crystal & space group & method & ΔE$_f$ [eV/atom] \\
\hline
Zr4NiPd & P4/mmm & SevenNet-l3i5 (machine-learned potential) & -0.36 \\
ZrPb$_3$O$_8$ & C222 & SevenNet-l3i5 (machine-learned potential) & -1.40 \\